When a nearest-neighbor Si_C–V_C pair in 4H-silicon carbide (P63mc) (4H polytype, charge -1, C1 symmetry, atom: the defect's Si, with 4 Si as neighbours) is calculated with DFT-r2SCAN, the largest eigenvalue of the on-site force-constant matrix (all other atoms held fixed) is 26.8 eV/Å², the second-largest eigenvalue of the single-atom Hessian (all other atoms frozen) is 25.6 eV/Å² and the smallest eigenvalue of the on-site force-constant matrix with all other atoms held fixed is 20.9 eV/Å².
We ran DFT-r2SCAN on P on N's site next to interstitial N in wurtzite GaN (P63mc) (charge +1, C1 symmetry, atom: the defect's P, with 2 N and 4 Ga as neighbours) and found that its largest eigenvalue of the on-site force-constant matrix (all other atoms held fixed) is 35.7 eV/Å², its second-largest eigenvalue of the single-atom Hessian (all other atoms frozen) is 23.1 eV/Å² and its smallest eigenvalue of the on-site force-constant matrix with all other atoms held fixed is 18.3 eV/Å².
When a nearest-neighbor C_O–N_O pair in polar orthorhombic hafnia (Pca21) (charge 0, at a 4-fold site of O, C1 symmetry, atom: the defect's C, with 1 N, 4 Hf and 2 O as neighbours) is calculated with DFT-r2SCAN, the largest eigenvalue of the on-site force-constant matrix (all other atoms held fixed) is 27.2 eV/Å², the second-largest eigenvalue of the single-atom Hessian (all other atoms frozen) is 21.8 eV/Å² and the smallest eigenvalue of the on-site force-constant matrix with all other atoms held fixed is 9.66 eV/Å².
When S on C's site next to S on C's site in C (Fd-3m) (charge 0, C2h but nearly D3d symmetry, atom: the other of the defect's two S, with 1 S and 3 C as neighbours) is calculated with DFT-r2SCAN, the largest eigenvalue of the on-site force-constant matrix (all other atoms held fixed) is 119.9 eV/Å², the second-largest eigenvalue of the single-atom Hessian (all other atoms frozen) is 28.7 eV/Å² and the smallest eigenvalue of the on-site force-constant matrix with all other atoms held fixed is 26.3 eV/Å².
When Ga on Mg's site next to interstitial H in MgO (Fm-3m) (charge 0, C3v symmetry, atom: the defect's H, with 1 Ga and 3 Mg as neighbours) is calculated with DFT-r2SCAN, the largest eigenvalue of the on-site force-constant matrix (all other atoms held fixed) is 19.7 eV/Å², the second-largest eigenvalue of the single-atom Hessian (all other atoms frozen) is 4.56 eV/Å², the smallest eigenvalue of the on-site force-constant matrix with all other atoms held fixed is 4.52 eV/Å² and the harmonic zero-point energy difference (H minus D) is 80 meV.